Crystal & Symmetry & System & Theory & Remark & Surface energy [J/m2] \\
\hline
Pt$_{2}$GeSi & P2$_{1}$/m, #11 & (010) surface, 3.7-Å-thick slab & SevenNet-0 (machine-learned potential) & - & 0.95 \\
InGaAsBi & R3m, #160 & (11$\bar{2}$0) surface, 8.9-Å-thick slab & DFT (PBE) & - & 0.35 \\
CuAgS & Cmcm, #63 & (100) surface, 7.8-Å-thick slab & DFT (PBE) & doubtful: it includes the strain energy of another functional's geometry & 0.18 \\
NbP & I4$_{1}$md, #109 & (110) surface, 10.6-Å-thick slab & LAK & doubtful: it includes the strain energy of another functional's geometry & 1.97 \\
GeSe$_{2}$O$_{6}$ & P2$_{1}$/c, #14 & (010) surface, 7.0-Å-thick slab & r2SCAN meta-GGA & - & 0.81 \\
PtLi$_{2}$Sb & F$\bar{4}$3m, #216 & (110) surface, 4.5-Å-thick slab & MACE-MPA-0 (machine-learned potential) & - & 0.62 \\
Ru$_{5}$Nb$_{4}$Ta & C2/m, #12 & (100) surface, 19.9-Å-thick slab & SevenNet-0 (machine-learned potential) & - & 1.52 \\
Zn$_{5}$S$_{3}$SeTe & Imm2, #44 & (100) surface, 4.0-Å-thick slab & PET-MAD-S 1.6+D3(BJ) (machine-learned potential) & - & 0.50 \\